Calculated properties

## L12 AuCu₃, (3 1 1) surface plane, d_slab = 4.5 Å
DFT-LDA results
E_surf: 2.23 J m-2

## trigonal GaAl₂N₂P in #156, (112̄0) surface plane, d_slab = 5.0 Å
hybrid DFT (HSE06) results
remark: doubtful: it includes the strain energy of another functional's geometry
E_surf: 1.03 J m-2

## hexagonal manganese in #194, (0001) surface plane, d_slab = 15.9 Å
hybrid DFT (HSE06) results
remark: doubtful: it includes the strain energy of another functional's geometry
E_surf: 3.05 J m-2

## tetragonal CuAl₅ in #123, (1 0 1) surface plane, d_slab = 13.6 Å
DFT (PBEsol) results
E_surf: 1.18 J m-2

## tetragonal Mg₄Ag₃ in #139, (1 0 0) surface plane, d_slab = 6.6 Å
hybrid DFT (HSE06) results
remark: doubtful: it includes the strain energy of another functional's geometry
E_surf: 0.95 J m-2

## orthorhombic SrCa₂Te₃ in #71, (0 0 1) surface plane, d_slab = 20.4 Å
LDA (VWN) results
remark: doubtful: it includes the strain energy of another functional's geometry
E_surf: 0.78 J m-2

## tetragonal LaNiBN in #129, (1 0 0) surface plane, d_slab = 5.6 Å
MACE-MPA-0 (machine-learned potential) results
E_surf: 1.47 J m-2

## WAlN2 in P3m1, (11-20) surface, 6.0 Å film
PET-OMAD-S (machine-learned potential) results
E_surf: 1.79 J m-2

## cubic MgGa₃ in #221, (1 1 1) surface plane, d_slab = 7.2 Å
PET-OMAD-S (machine-learned potential) results
E_surf: 0.55 J m-2

## monoclinic Mg₃ZnAl in #12, (1 0 0) surface plane, d_slab = 10.4 Å
DFT (PBEsol) results
E_surf: 0.69 J m-2

## tetragonal Mg₂YAu₂ in #139, (1 0 0) surface plane, d_slab = 8.1 Å
DFT (r2SCAN) results
E_surf: 1.00 J m-2

## trigonal Co₂Ga₂Sn in #164, (0001) surface plane, d_slab = 9.7 Å
hybrid DFT (HSE06) results
remark: doubtful: it includes the strain energy of another functional's geometry
E_surf: 1.58 J m-2

## hexagonal La₂AgSi₃ in #187, (112̄0) surface plane, d_slab = 8.4 Å
MACE-MPA-0 (machine-learned potential) results
E_surf: 0.93 J m-2

## Ta6Co7 in R-3m, (10-11) surface, 12.3 Å film
EAM (force field) results
E_surf: 2.38 J m-2

## SrRh2As2 in P21/c, (100) surface, 8.4 Å film
PET-OMAD-S (machine-learned potential) results
E_surf: 0.84 J m-2

## trigonal YAlSi₂ in #164, (101̄1) surface plane, d_slab = 6.7 Å
hybrid DFT (HSE06) results
remark: doubtful: it includes the strain energy of another functional's geometry
E_surf: 1.47 J m-2